According to r²SCAN+rVV10, the reaction AsCl3(g) → AsCl2* + Cl* (dissociative adsorption; AsCl2 goes to the Si rest atom and Cl to the Si adatom) at an adatom and the nearest rest atom (bare Si and bare Si) on bare Si(111)-(2×2) surface with adatoms (1.54 nm² cell) has a formed As-Si bond length in the final state (FS) of 2.44 angstrom and a formed Cl-Si bond length in the final state (FS) of 2.07 angstrom.